monoclinic Li2BaSiSTe3 (Cm) was studied in LDA, where its effective mass of electrons equals 0.34 m_e.
FrPbBi (Imm2) was studied in r2SCAN, where its effective mass of electrons equals 0.24 m_e.
orthorhombic ScTaO4 (Cmmm) was studied in PBEsol (remark: doubtful), where its effective mass of electrons equals 0.82 m_e.
monoclinic WMoS4 (Pc) was studied in rev-vdW-DF2 (remark: doubtful), where its effective mass of electrons equals 0.64 m_e.
NaPbIrH6 (F-43m) was studied in HISS, where its effective mass of electrons equals 0.49 m_e.
tetragonal Sr4Ag4Te3SBr4 (I4mm) was studied in PBEsol, where its effective mass of electrons equals 0.20 m_e.
Within SG4, cubic Sr4Po3S (Pm-3m) is found to have an effective mass of electrons of 0.34 m_e.
AlGe2Sb (I-42d) was studied in LDA, where its effective mass of electrons equals 0.13 m_e.
Within r2SCAN+D4, tetragonal SrZn2P2 (I4/mmm) is found to have an effective mass of electrons of 0.27 m_e.
Within rVV10, monoclinic Ge8Se2TeS5 (Cm) is found to have an effective mass of electrons of 0.54 m_e.
Within HSE06, a two-dimensional (2D) nanosheet of InSiTe3 is found to have an effective mass of electrons of 0.34 m_e.
orthorhombic Ca2Zn2S3O (Pmm2) was studied in optB88-vdW+U, where its effective mass of electrons equals 0.28 m_e.
monoclinic Ag3Sc2AlO6 (C2/m) was studied in WC, where its effective mass of electrons equals 0.54 m_e.
A sheet of SbSeCl (R-3m) (1 layer) was studied in r2SCAN+D3(BJ), where its effective mass of electrons equals 0.21 m_e.
rhombohedral B5P2AsSb2 (R3m) was studied in PBEsol, where its effective mass of electrons equals 0.31 m_e.
Within r2SCAN, rhombohedral Lu8O8H3F5 (R3m) is found to have an effective mass of electrons of 1.66 m_e.
MgTl2SiSe4 (I-42m) was studied in LAK, where its effective mass of electrons equals 0.35 m_e.
hexagonal Ba2PbBr3I3 (P-62m) was studied in AM05, where its effective mass of electrons equals 0.67 m_e.
Within r2SCAN, cubic RbK2P (Fm-3m) is found to have an effective mass of electrons of 0.19 m_e.
Within LDA, a sheet of InGa5Se2S4 (Cm) (2 layers) is found to have an effective mass of electrons of 0.17 m_e.
Within SG4, tetragonal Cs2InCl5 (I4mm) is found to have an effective mass of electrons of 0.66 m_e.
monoclinic AgCrP2S6 (P2/c) was studied in r2SCAN+rVV10 (remark: not the ground state), where its effective mass of electrons equals 1.48 m_e.
Within r2SCAN+rVV10, monoclinic Hf2ZrNiPd3As4 (Cm) is found to have an effective mass of electrons of 0.51 m_e.
Within rev-vdW-DF2, a two-dimensional (2D) nanosheet of monoclinic TiGeTe6 (C2/m) (2L) is found to have an effective mass of electrons of 0.12 m_e.